Calculated properties

Q: What does PBEsol on HSE06 geometries give for Sc on Zr's site in monoclinic ZrO2 (P21/c) (charge +1, spin 1, about C1 symmetry, nucleus: Zr with 7 O at 2.06 to 2.25 Å, 2.19 Å from the atom with the most spin) (remark: a lower, rearranged state exists; the isotropic part is numerically unsure by about 3 MHz; the isotropic part lacks core polarization)?
A: The a_iso(⁹¹Zr) is 4.03 MHz.

Q: What does r2SCAN on HSE06 geometries give for Hf-site Pt in hafnium zirconate (HfZrO₄) (Pc) (polar orthorhombic phase, Hf and Zr in alternate (001) planes, charge +1, spin 1/2, about C1 symmetry, nucleus: Zr with 7 O at 2.01 to 2.38 Å, 2.38 Å from the atom with the most spin) (remark: hardly checked against measurements for such a metal; the isotropic part is numerically unsure by about 3 MHz; the isotropic part lacks core polarization; in a test radical the isotropic part was over 25% off the all-electron value)?
A: The a_iso(⁹¹Zr) is 4.42 MHz.